Simulation summary

compound; case; method; remark; result
the reaction Ru(C2H5)Cp(CO)2* → Ru(C2H5)(CO)2* + (Cp)* on Ru(0001) precovered with 1.9 (Cp) per nm²; 1.59 nm² cell; harmonic transition-state theory on RPBE//rev-vdW-DF2; "DFT didn't follow the whole path; may be too fast, as any rise to the separated fragments isn't counted"; decadic logarithm of the reactive sticking coefficient at 300 °C in the absence of blocking by the layer -18.8
Si3H8* splitting into SiH3SiH2* and SiH3* on the (111) facet of C54-TiSi2, Si-terminated, with 5.9 I per nm² preadsorbed; simulation cell of 1.36 nm² in the surface plane; harmonic transition-state theory on RPBE//rev-vdW-DF2; "the layer has a lower arrangement that the search missed; the layer rearranges into a higher form than its reference, and a lower one may exist"; decadic logarithm of the reactive sticking coefficient at 300 °C in the absence of blocking by the layer -27.5
the reaction MoF5* → MoF4* + F* on Mo(110) precovered with 3.6 C2H5 per nm²; 1.12 nm² cell; harmonic transition-state theory on optB88-vdW//rev-vdW-DF2; "the same calculation in rev-vdW-DF2 missed its lab check on clean surfaces' barriers; may be too fast, as any rise to the separated fragments isn't counted"; decadic logarithm of the reactive sticking coefficient at 300 °C in the absence of blocking by the layer 0.0
reaction Cu(Me-amd)* → Cu(CH3NC(CH3)NCH2)* + H* on Al-terminated θ-CuAl2(001) precovered with 21.9 Cu per nm²; 1.46 nm² cell, Me-amd: N,N'-dimethylacetamidinate; harmonic transition-state theory on optB88-vdW//rev-vdW-DF2; "the same calculation in rev-vdW-DF2 missed its lab check on clean surfaces' barriers; the layer has a lower arrangement that the search missed; the surface itself rearranges; counts from the reactant's rearranged layer; the top may be too high, as its layer is in a higher form than the reactant's; the layer is metastable; may be too fast, as any rise to the separated fragments isn't counted"; log10 of the reactive sticking probability at 300 °C 0.0
decomposition of SiH3CH3* to CH3* + SiH3* on t-MoSi2(112) with Si termination and a precoverage of 8.1 Cl/nm²; simulation cell of 1.24 nm² in the surface plane; harmonic transition-state theory on rev-vdW-DF2; "this method missed its lab check on clean surfaces' barriers; the layer has a lower arrangement that the search missed; the surface itself rearranges; the layer rearranges into a higher form than its reference, and a lower one may exist; may include a further rebuilding of the surface"; decadic logarithm of the reactive sticking coefficient at 300 °C in the absence of blocking by the layer -24.2
decomposition of Si3H8* to SiH3SiH2SiH2* + H* over silicon-terminated TaSi2(10-12) with preadsorbed fluorine (15.7 atoms/nm²); simulation cell of 1.53 nm² in the surface plane; harmonic transition-state theory on optB88-vdW//rev-vdW-DF2; "the same calculation in rev-vdW-DF2 missed its lab check on clean surfaces' barriers; the layer has a lower arrangement that the search missed; the surface itself rearranges; counts from the reactant's rearranged layer; the search may have missed a lower arrangement of the layer; may include a further rebuilding of the surface"; decadic logarithm of the reactive sticking coefficient at 300 °C in the absence of blocking by the layer -6.4
reaction IrCp(CO)2* → Ir(CO)2* + (Cp)* on Ir(111) precovered with 5.6 CO per nm²; simulation cell of 1.61 nm² in the surface plane; harmonic transition-state theory on optB88-vdW//rev-vdW-DF2; "the same calculation in rev-vdW-DF2 missed its lab check on clean surfaces' barriers; may be too fast, as any rise to the separated fragments isn't counted"; decadic logarithm of the reactive sticking coefficient at 300 °C in the absence of blocking by the layer 0.0
surface reaction Rh(CH2CHCH2)3_ads → Rh(CH2CHCH2)2(CH2CHCH)_ads + H_ads on Rh(111) with 7.6 × 10¹⁴ cm⁻² of preadsorbed CO; simulation cell of 1.57 nm² in the surface plane; harmonic transition-state theory on RPBE//rev-vdW-DF2; "any barrier to entering the layer is left out; may be too fast, as any rise to the separated fragments isn't counted"; decadic logarithm of the reactive sticking coefficient at 300 °C in the absence of blocking by the layer -12.6
reaction IrCl(CO)3* → IrCl(CO)2* + CO* on Si-terminated IrSi(011) (axes b < a < c) precovered with 3.8 N(CH3)2 per nm²; simulation cell of 1.57 nm² in the surface plane; harmonic transition-state theory on optB88-vdW//rev-vdW-DF2; "the same calculation in rev-vdW-DF2 missed its lab check on clean surfaces' barriers; the saddle has no imaginary mode on a rigid slab; any barrier to entering the layer is left out; may be too fast, as any rise to the separated fragments isn't counted"; decadic logarithm of the reactive sticking coefficient at 300 °C in the absence of blocking by the layer 0.0
decomposition of AlH(CH3)2* to Al(CH3)2* + H* over aluminum-terminated Al3Ti(110) with preadsorbed bromine (8.6 atoms/nm²); simulation cell of 1.4 nm² in the surface plane; harmonic transition-state theory on RPBE//rev-vdW-DF2; "the layer has a lower arrangement that the search missed; the surface itself rearranges; counts from the reactant's rearranged layer; may include a further rebuilding of the surface; a lower path, on which other bonds change too, may exist; any barrier to entering the layer is left out"; decadic logarithm of the reactive sticking coefficient at 300 °C in the absence of blocking by the layer -9.1
I loss from SiI2* to give SiI* and I* on the Si-terminated (10-12) facet of NbSi2 already carrying 15.6 Si adatoms per nm²; simulation cell of 1.53 nm² in the surface plane; harmonic transition-state theory on r2SCAN+rVV10//rev-vdW-DF2; "the same calculation in rev-vdW-DF2 missed its lab check on clean surfaces' barriers; the layer has a lower arrangement that the search missed; the surface itself rearranges; the layer is metastable"; log10 of the reactive sticking probability at 300 °C 0.0
decomposition of SiH3Cl* to SiH3* + Cl* over Ni/Si-terminated NiSi(111) in the presence of coadsorbed CO (8.6 nm⁻²); simulation cell of 1.16 nm² in the surface plane; harmonic transition-state theory on optB88-vdW//rev-vdW-DF2; "the same calculation in rev-vdW-DF2 missed its lab check on clean surfaces' barriers; the barrier may be too high, as the path starts above the reactants' lowest state; the surface itself rearranges; the layer rearranges into a higher form than its reference, and a lower one may exist"; decadic logarithm of the reactive sticking coefficient at 300 °C in the absence of blocking by the layer -17.6
reaction AlH3(N(CH3)3)* → AlH3* + N(CH3)3* on Al/Ir-terminated IrAl(110) precovered with 3.9 Al per nm²; simulation cell of 1.02 nm² in the surface plane; harmonic transition-state theory on rev-vdW-DF2; "this method missed its lab check on clean surfaces' barriers; the barrier may be far too high, as the path may not begin at the reactant's lowest pose; only an estimate, as no saddle converged; may be too fast, as any rise to the separated fragments isn't counted"; log10 of the reactive sticking probability at 300 °C 0.0
the reaction AlH3(N(CH3)3)* → AlH3* + N(CH3)3* on Al-terminated Al3Ta(110) precovered with 17.9 Ta per nm²; 1.4 nm² cell; harmonic transition-state theory on RPBE//rev-vdW-DF2; "may be too fast, as any rise to the separated fragments isn't counted; further bonds break past the saddle"; log10 of the reactive sticking probability at 300 °C 0.0
decomposition of Al(CH3)2Cl* to Al(CH3)2* + Cl* over Al/Co-terminated CoAl(110) in the presence of coadsorbed CH3 (6.6 nm⁻²); simulation cell of 0.91 nm² in the surface plane; harmonic transition-state theory on optB88-vdW//rev-vdW-DF2; "the same calculation in rev-vdW-DF2 missed its lab check on clean surfaces' barriers; the barrier may be too high, as the path starts above the reactants' lowest state; the saddle has no imaginary mode on a rigid slab; the layer rearranges into a higher form than its reference, and a lower one may exist; any barrier to entering the layer is left out"; decadic logarithm of the reactive sticking coefficient at 300 °C in the absence of blocking by the layer -8.6
dissociation of adsorbed Al(CH3)2Cl into adsorbed Al(CH3)2 and adsorbed Cl on the Al-terminated (100) surface of RuAl precovered with 5.6 Cl per nm²; simulation cell of 1.07 nm² in the surface plane; harmonic transition-state theory on r2SCAN+rVV10//rev-vdW-DF2; "the same calculation in rev-vdW-DF2 missed its lab check on clean surfaces' barriers; the search may have missed a lower arrangement of the layer; any barrier to entering the layer is left out; only an estimate, as no saddle converged; may be too fast, as any rise to the separated fragments isn't counted"; decadic logarithm of the reactive sticking coefficient at 300 °C in the absence of blocking by the layer -0.6
decomposition of SiH2I2* to SiHI2* + H* over silicon-terminated Mo3Si(110) with preadsorbed bromine (7.4 atoms/nm²); simulation cell of 1.35 nm² in the surface plane; harmonic transition-state theory on r2SCAN+rVV10//rev-vdW-DF2; "the same calculation in rev-vdW-DF2 missed its lab check on clean surfaces' barriers; the layer rearranges into a higher form than its reference, and a lower one may exist; any barrier to entering the layer is left out; only an estimate, as no saddle converged"; decadic logarithm of the reactive sticking coefficient at 300 °C in the absence of blocking by the layer -8.7
SiH3Cl* ⟶ SiH3* + Cl* on a 17.7 nm⁻² Pt-precovered, Si-terminated PtSi(011) surface (b < a < c); simulation cell of 1.58 nm² in the surface plane; harmonic transition-state theory on rev-vdW-DF2; "this method missed its lab check on clean surfaces' barriers; the path may rise further; only an estimate, as no saddle converged; further bonds break past the saddle"; log10 of the reactive sticking probability at 300 °C 0.0
the reaction Al(C2H5)3* → Al(C2H5)2* + C2H5* on Al/Sc-terminated Al3Sc(111) precovered with 2.5 (Cp) per nm²; 2.03 nm² cell; harmonic transition-state theory on r2SCAN+rVV10//rev-vdW-DF2; "the same calculation in rev-vdW-DF2 missed its lab check on clean surfaces' barriers; any barrier to entering the layer is left out; may be too fast, as any rise to the separated fragments isn't counted"; decadic logarithm of the reactive sticking coefficient at 300 °C in the absence of blocking by the layer -1.0
reaction HCl* → Cl* + H* on Si-terminated MnP-type RhSi(011) (axes b < a < c) precovered with 8.8 Cl per nm²; simulation cell of 1.58 nm² in the surface plane; harmonic transition-state theory on r2SCAN+rVV10//rev-vdW-DF2; "the same calculation in rev-vdW-DF2 missed its lab check on clean surfaces' barriers; the saddle has no imaginary mode on a rigid slab; any barrier to entering the layer is left out"; decadic logarithm of the reactive sticking coefficient at 300 °C in the absence of blocking by the layer -5.0
the reaction AlH(CH3)2* → AlH(CH3)* + CH3* on Al/Ni-terminated NiAl(110) precovered with 2.4 (Cp) per nm²; 1.64 nm² cell; harmonic transition-state theory on r2SCAN+rVV10//rev-vdW-DF2; "the same calculation in rev-vdW-DF2 missed its lab check on clean surfaces' barriers; the search may have missed a lower arrangement of the layer; any barrier to entering the layer is left out"; decadic logarithm of the reactive sticking coefficient at 300 °C in the absence of blocking by the layer 0.0
the reaction SiHCl3* → SiCl3* + H* on Co/Si-terminated CoSi(100) precovered with 2.6 acac per nm²; 1.56 nm² cell, acac: acetylacetonate; harmonic transition-state theory on RPBE//rev-vdW-DF2; "a lower path may have been missed; DFT didn't follow the whole path; may be too fast, as any rise to the separated fragments isn't counted"; decadic logarithm of the reactive sticking coefficient at 300 °C in the absence of blocking by the layer -18.7
reaction Ti(CH3)Cl3* → Ti(CH2)Cl3* + H* on Al-terminated γ-TiAl(110) precovered with 6.6 C2H5 per nm²; simulation cell of 1.37 nm² in the surface plane; harmonic transition-state theory on RPBE//rev-vdW-DF2; "the surface itself rearranges; the layer rearranges into a higher form than its reference, and a lower one may exist; may include a further rebuilding of the surface; may be too fast, as any rise to the separated fragments isn't counted"; decadic logarithm of the reactive sticking coefficient at 300 °C in the absence of blocking by the layer -38.1
the reaction AlCpI2* → AlCpI* + I* on Al/Cu-terminated η2-CuAl(001) (axes b < c < a); -; harmonic transition-state theory on rev-vdW-DF2; "this method missed its lab check on barriers; the barrier may be too low, as DFT didn't follow the whole path"; log10 of the reactive sticking probability at 300 °C 0.0